r2SCAN+rVV10 on r2SCAN geometries predicts that an added Cu atom in a-Na2Si2O5 (charge 0, mean over cells) (remark: not checked against measurements; a learned potential made the glass; a lower path may be missing; charge or spin leaves the guest in some cells) has a migration energy barrier to a distance of 10 Å, referenced to the lowest site of 1.25 eV.

rev-vdW-DF2 gives the reaction HCl* → Cl* + H* on Si-terminated CoSi2(111) precovered with 16.1 Si per nm² (1.12 nm² cell) (remark: this method missed its lab check on clean surfaces' barriers) a barrier height from the adsorbed reactant to the transition state of 0.26 eV, an E_a of the reverse step, with the products adsorbed apart as the reference of 1.71 eV, a transition-state energy relative to the gas-phase reactant of 0.06 eV and a ΔΔE_TS (covered − clean, each vs. gas phase) of 0.06 eV.

r2SCAN+rVV10 gives MoCl5 adsorbed on a full inhibitor layer of HCOOH (bound by HCOOH → CHO2* + ½ H2; 7.4 per nm²) on clean W(110) (1.48 nm² cell) a nearest-neighbour distance from the molecule's Mo to inhibitor O of 2.13 Å, a precursor Mo height above the top non-hydrogen atom of the undisturbed layer of 1.8 Å and a net Bader charge of the adsorbed molecule of -0.59 e.

transition-state theory with Eckart tunneling on CCSD(T)//ωB97X-D3(BJ) predicts that the abstraction CrO2Cl2(g) + H(g) → CrO2Cl(g) + HCl(g) (remark: not checked against measurements; its basis overbinds saddles with such heavy atoms, so the barrier is probably too low) has a log₁₀ of the rate coefficient in cm³ molecule⁻¹ s⁻¹ at 100 °C in the high-pressure limit of -13.6, a log₁₀ of the rate coefficient in cm³ molecule⁻¹ s⁻¹ at 200 °C in the high-pressure limit of -12.9, a log₁₀ of the rate coefficient in cm³ molecule⁻¹ s⁻¹ at 300 °C in the high-pressure limit of -12.4 and a log₁₀ of the rate coefficient in cm³ molecule⁻¹ s⁻¹ at 400 °C in the high-pressure limit of -12.1.

rev-vdW-DF2 gives the reaction Rh(MeCp)* + H* → Rh* + MeCpH* on Rh(211) (MeCpH: 1-methylcyclopentadiene) (remark: this method puts whole depositions too far uphill) a reaction energy E_rxn, non-interacting separate adsorbates of 0.38 eV.

PBE0-D3(BJ)//ωB97X-D3(BJ) gives the gas-phase dissociation tBuF → CH3CFCH3 + CH3 (parent molecule: tert-butyl fluoride) (remark: not checked against measurements) a bond dissociation energy D_0 of 3.63 eV.

transition-state theory on r2SCAN+rVV10 gives the etch step (*O)2TiF2 + HF(g) → (*O)TiF3 + *OH (HF breaking the Ti-O back bond; once the site has reacted with 1 HF; Ti in place of the reacting Si atom; the site also has a dative bond to *OH) on single-silanol-terminated (101) surface of α-cristobalite SiO2 with a hydroxyl density of 4.9 nm⁻² (1.63 nm² cell) (remark: this method missed its lab check on barriers) a log10 of the forward rate per vacant site (s⁻¹) from the gas at a reactant partial pressure of 1 Torr and 250 °C of 4.6, a log10 of the forward rate per vacant site (s⁻¹) from the gas at a reactant partial pressure of 1 Torr and 600 °C of 3.7, a base-10 logarithm of the first-order rate constant in s⁻¹ for reaction of the adsorbed reactant at 25 °C of 5.1, a base-10 logarithm of the first-order rate constant in s⁻¹ for reaction of the adsorbed reactant at 250 °C of 8.3 and a base-10 logarithm of the first-order rate constant in s⁻¹ for reaction of the adsorbed reactant at 600 °C of 10.0.

r2SCAN+rVV10 predicts that an O vacancy near the interface of SiO2 on Si(001) (model 2) (1.4 Å into the Si from interface 1, total charge 0, reaction: Si-Si + H2O → Si-OH + H-Si) (remark: one path at one site in one model; may include a change elsewhere in the stack; not checked against measurements) has an E_TS − E_IS of 1.27 eV, an energy of the transition state relative to the final state of 1.33 eV and an E_FS − E_IS of -0.07 eV.

B2GP-PLYP-D3(BJ)//ωB97X-D3(BJ) gives the gas-phase dissociative electron attachment e⁻ + MoO → Mo⁻ + O (remark: not checked against measurements) a 0 K thermochemical threshold energy of 4.89 eV.

transition-state theory on optB88-vdW//r2SCAN+rVV10 (no better than guessing on published processes) gives the initial uptake of RuO4 after the inhibitor acetylacetone (enol) (100 Pa; a full layer wherever it stays) on bare TiN(100) versus amorphous Si3N4 with 4.3 NH2 and 4.3 NH per nm² (precursor at 10 Pa) (remark: r2SCAN+rVV10 missed its lab check on sticking probabilities; first steps on ideal surfaces, not a film's selectivity; one patch of a glass that a learned potential made; the limits are for a further step that takes 1 s or no time; the slab has a lower form; this approach missed its lab check on selectivity; uptake on TiN(100) is rough) a lower-bound log₁₀ uptake-rate ratio, TiN(100)/Si3N4, at 350 °C of 0.9 and an upper limit of the common logarithm of the ratio of the uptake rate on the (100) surface of TiN to that on Si3N4 at 350 °C of 3.7.

a collision-limit estimate on ωB97M(2)//PBE0-D3(BJ) predicts that the gas-phase reaction Cu(C5Me5) → Cu + C5Me5 (remark: not checked against measurements) has an upper-limit estimate of log10(k_∞ / s⁻¹) at T = 200 °C of -5.4, an upper-limit estimate of log10(k_∞ / s⁻¹) at T = 300 °C of -1.4 and an upper-limit estimate of log10(k_∞ / s⁻¹) at T = 400 °C of 1.4.

r2SCAN+rVV10 predicts that the reaction SiH4(g) + Cl* → SiH3* + HCl(g) (exchange with a surface group; the two bonds swap partners) at a surface Si atom on chlorine-terminated Si(001)-2×1 surface (2.36 nm² cell) (remark: other bonds change too) has an interatomic distance of the newly created Si-Si bond in the reaction product of 2.35 Å.

ωB97M-V//r2SCAN+rVV10 predicts that AlMe3 adsorbed on Ge(100)-(2×1), with one H on each dimer atom (coverage 0.78 per nm², intact) (remark: not checked against measurements) has an adsorption energy referenced to half a gas-phase Al2Me6 dimer of -0.14 eV.

r2SCAN meta-GGA gives a Ga atom (bonded to 4 O; 3.11 Å from the defect) at an O vacancy holding one H (charge +1; as H on metal; the missing O was bonded to 2 In and 1 Ga; nearest metals Ga at 1.7 Å, In at 2.1 Å, In at 2.8 Å, Ga at 3.1 Å and Ga at 3.2 Å) in a-InGaO (In:Ga = 1:1) (remark: not checked against measurements; a learned potential made the glass; without the cell's charged background, about 0.2 eV higher per unit of positive charge; with the core hole its sign may differ) an initial-state gallium 1s core-electron binding energy minus its mean value in the film without defects of -0.24 eV and a Ga 1s binding energy shift without final-state effects, relative to the same atom in the absence of the defect of 0.03 eV.

HSE06 on r2SCAN+rVV10 geometries gives N-substituted m-phase Hf0.5Zr0.5O2 (P21/c) with an anion-site N fraction of 3.12% and a compensating O-vacancy fraction of 1.56% (stress-free, one quasi-random Hf16Zr16O61N2 cell) (remark: not checked against measurements) a highest occupied state relative to that of the ferroelectric Pca2_1 phase (anion alignment) of -0.11 eV and a conduction-band offset relative to the polar Pca21 phase (anion-aligned) of 0.24 eV.

r2SCAN ΔSCF predicts that an O atom (neighbours Zn at 1.92 Å (which has 4 O), In at 2.09 Å (6 O), In at 2.15 Å (5 O)) in a-InZnO (In:Zn = 1:3) (defect-free, quenched sample 1) (remark: not checked against measurements; a learned potential made the glass) has an oxygen 1s core-level binding energy minus its mean value in the film without defects of -0.66 eV.

LAK on r2SCAN geometries predicts that a Zn atom (bonded to 4 O; 3.70 Å from the defect) at an O vacancy holding two H (charge +2; as one H on metal and a hydroxyl; the missing O was bonded to 2 In and 1 Zn; nearest metals Zn at 1.9 Å, In at 2.0 Å, In at 2.3 Å, In at 3.2 Å and In at 3.4 Å) in a-InZnO (In:Zn = 1:1) (remark: such values missed their lab check; a learned potential made the glass) has a ⁶⁷Zn C_Q of 31.4 MHz.

r2SCAN with HSE06 band edges gives tellurium-site aluminum (Al_{Te}) in alpha-TeO2 in P4_12_12 (remark: the host's gap may be too narrow; the carriers probably lie mostly on the host's atoms) a (-1/-3) thermodynamic transition level above the valence band edge of 3.12 eV and a (-1/-3) thermodynamic transition level below the conduction band edge of 1.05 eV.

r2SCAN + Boltzmann transport with a constant mean free path gives GaNi2Y2 in Immm (r2SCAN structure, axes a < b < c) (remark: this method missed its lab check; so anisotropic that a polycrystal's value can lie far from the mean) a n_H(295 K) from the magnitude of the mean Hall coefficient of 2.25 ×10²² cm⁻³ and a Hall mobility μ_H at 295 K per nanometer of mean free path of 1.90 cm²/Vs.

PBEsol on r2SCAN+rVV10 geometries gives Si in place of Hf paired with a vacancy of O at the 180° domain wall on (010) in polar orthorhombic (Pca21) Hf0.5Zr0.5O2 (with the tetragonal pattern reversed and the polar layers in register, which is locally Pbca, cations ordered in planes that alternate along c, charge 0, defect at (0, 0, 0) and (0.25, -0.25, 0.25) of the non-polar parent's cell, 3-fold O site, one defect per 53 Å² of wall, wall moving with oxygen crossing the cation plane) (remark: not checked against measurements) an intrinsic domain-wall motion barrier (no defect) for the same wall area of 0.729 eV.

B3LYP-D4/C-PCM predicts that Ge–Si oxidation by HO2⁻(aq) in SiGe modeled as the Ge(GeH3)2(OH)-SiH3 cluster (3 further explicit waters, etchant at 1 mol/L, multistep oxidation) (remark: this method missed its lab check; a lower path may exist; ωB97M-V's barriers for Ge and SiGe are far above those from measured etch rates) has a Gibbs free energy increase at 25 °C between the two points that define the ωB97M-V barrier of 30.2 kJ mol⁻¹.

ωB97M-V/SMD//B3LYP-D4 with no outer waters predicts that the [Cr(NH3)3(OH)(H2O)2]²⁺ complex in water (octahedral, quartet) has an intrinsic atomic orbital (IAO) charge of the Cr atom of 1.50 e, a mean charge on an ammine (NH3) ligand from intrinsic atomic orbital analysis of 0.25 e, a hydroxide ligand IAO charge of -0.56 e, a ⟨q_IAO⟩ of the H₂O ligands of 0.16 e, a max q_IAO(H) of 0.443 e and a Cr spin population of 2.98.

optB88-vdW//rev-vdW-DF2 gives the reaction Ni(CO)4* → Ni(CO)3* + CO* on Al/Ni-terminated NiAl(110) precovered with 4.3 CO per nm² (0.94 nm² cell) (remark: the same calculation in rev-vdW-DF2 missed its lab check on clean surfaces' barriers) a ΔΔE_TS (covered − clean, each vs. gas phase) of -0.03 eV.

HSE06-D3(BJ)//r2SCAN+rVV10 gives the reaction In(CH3)3(g) + H* → In(CH3)2* + CH4(g) (exchange with a surface group; the molecule's C atom bonds to the surface group's H atom, and the rest of the molecule stays on the surface) at a surface N adatom on H-covered AlN(0001)-2×2 with N adatoms (1.00 nm² cell) (remark: not checked against measurements; a higher saddle may lie on the way) an activation barrier from the adsorbed state of 1.51 eV, an E_TS − E(separated reactants) of 0.27 eV and a reverse barrier height with respect to the products in their adsorbed state of 1.49 eV.